Ge2C3 (R-3m), under an applied pressure of 4.5 GPa by LDA => V/N 10.2 Å³ per atom
FeNi2Si (Fm-3m), lattice fixed to that of Ru2FeSi by PBE => mean distance to the closest neighbouring atom 2.556 Å, average distance from the Ni site to its 8 nearest neighbors 2.556 Å
Na4Ca2CS2 (P4/mmm) by PET-OMat-S (machine-learned potential) => heat of formation -0.26 eV per atom
SnSTe (P-6m2) by HSEsol => calculated band-gap energy 0.00 eV
ZnPd2Ti (P4/mmm), +3% (001) biaxial strain, out-of-plane dimension fixed by PET-OMAD-S (machine-learned potential) => E_strained − E_unstrained 24.34 meV per atom, average in-plane stress (tensile positive) 8.390 GPa
Na2Li3NiF8 (C2/m) by PBE+U => maximum site-projected spin moment 2.330 μB
PbSi2C2Sn (P3m1) by rev-vdW-DF2 => V/N 16.9 Å³ per atom
ordered AlSe0.5S0.5, freestanding sheet by HSE06@PBE (remark: doubtful) => EA 3.76 eV
Zn2SeS (P-4m2), +1% biaxial strain in the (001) plane by PBE+D3(BJ) (remark: without LO-TO splitting) => highest phonon wavenumber at q = 0 (without LO–TO splitting) 287 cm-1
2H-SiC (P63mc), -0.75% biaxial strain in the (0001) plane by LAK => E_strained − E_unstrained 2.400 meV per atom, average in-plane stress (tensile positive) -4.861 GPa
ScBi3O6 (R3) by PBE (remark: doubtful) => m_e* 1.00 m_e
sinoite (disilicon dinitride oxide), -0.8% equibiaxial strain in (001) by HSE06 => calculated band-gap energy 6.65 eV
perovskite barium zirconium trisulfide, -3% equibiaxial strain in (010) by PBE => m_e* 0.27 m_e
FeGeSi (Ima2), +3.6% [001]/[100] shear strain by PBEsol => density of states within about 0.2 eV of the Fermi energy 0.415 states/eV per atom, spin polarisation near the Fermi level -23.80 %, maximum site-projected spin moment 1.262 μB
Ge6SiO8 (P63mc) by PBE (remark: doubtful) => m_e* 0.61 m_e
ScYTi2O6 (P3m1), under an applied pressure of 4.5 GPa by PBE => net magnetic moment μ 0.20 Bohr magnetons per atom
RhIrAl2 (P4/mmm) by PBE => V/N 13.6 Å³ per atom
ErCsSe4 (P4/nbm), ε_[001] = -1.6%, uniaxial by PBEsol (remark: not the ground state) => V/N 27.9 Å³ per atom
Co3SnO4 (P3m1) by PBEsol => net magnetic moment μ 0.97 Bohr magnetons per atom
WMoTe4 (P-6m2), +1.6% biaxial strain in the (0001) plane, other dimensions held by GW (G0W0 from PBE) => calculated band-gap energy 0.99 eV
Zr2LaNaO6 (Imm2) by WC (remark: doubtful: it includes the strain energy of another functional's geometry) => relative energy vs. the Cm polymorph -18.79 meV per atom
ordered GaP0.5Sb0.5 (P-4m2) by SevenNet-0 (machine-learned potential) => heat of formation -0.23 eV per atom
rock-salt GaAs (Fm-3m) by rSCAN => density of states within about 0.2 eV of the Fermi energy 0.532 states/eV per atom, Fermi-surface average of v_F 9.339 10⁵ m/s
AlGaAsSb (P3m1) by SevenNet-l3i5 (machine-learned potential) => G_Hill 24.87 GPa, polycrystalline Young's modulus (Hill) 64.62 GPa, c11 88.14 GPa, c12 38.02 GPa, c13 32.25 GPa, c33 101.4 GPa
ZrPtGe (P-43m) by PBEsol => density 9.853 g/cm^3, mean distance to the closest neighbouring atom 2.686 Å, a 6.231 Å
Zr2TiHfO8 (I-42m), +1.5% (110) biaxial strain, out-of-plane dimension fixed by revTPSS => calculated min. direct gap 3.639 eV
WMoN2 (P-3m1) by r2SCAN => density of states within about 0.2 eV of the Fermi energy 0.446 states/eV per atom, Fermi-surface average of v_F 7.370 10⁵ m/s
titanium orthosilicate (P2/c), under an applied pressure of 8 GPa by PBEsol => a 5.088 Å, b-axis lattice constant 5.134 Å, unit-cell parameter c 5.037 Å, density 4.050 g/cm^3, mean distance to the closest neighbouring atom 1.792 Å
scandium pyrosilicate (P21/m), lattice fixed to that of Y2Si2O7 by r2SCAN => lowest Γ-point phonon frequency excluding acoustic modes (imaginary reported as negative) -101.9 cm-1, mean electronic dielectric constant ε_∞ 3.335, static refractive index n(0) averaged over directions 1.826; vs expt.: unstrained Sc2Si2O7 (thortveitite, C2/m): refractive index = 1.809 (single crystal, at 589 nm, greatest principal value)
V2Lu3Si3 (Cmcm) by PBE => a 3.930 Å, b-axis lattice constant 11.45 Å, unit-cell parameter c 13.38 Å
PtSn3S6Se2 (Cm), under an applied pressure of 3 GPa by PBEsol => calculated band-gap energy 0.61 eV
Cu2SrSb2 (P-4m2) by r²SCAN+rVV10 => density of states within about 0.2 eV of the Fermi energy 0.366 states/eV per atom